CaAuBi (F-43m), temperature: 300, doping: 20 by a constant relaxation time in r2SCAN with spin-orbit coupling -> Seebeck coefficient with 10²⁰ electrons per cm³ at 300 K from the bands alone -30 μV/K, Seebeck coefficient with 10²⁰ holes per cm³ at 300 K from the bands alone -37 μV/K
CuW3O9 (P4/mmm) by r2SCAN meta-GGA -> spin polarisation of the current, negative for the minority spin 6 %, lowest plasma frequency of any direction 3.88 eV, highest plasma frequency of any direction 4.15 eV, resistivity times mean free path 20.2 10⁻¹⁶ Ω m², resistivity times mean free path, along the best axis 19.4 10⁻¹⁶ Ω m², resistivity times mean free path, along the worst axis 21.8 10⁻¹⁶ Ω m²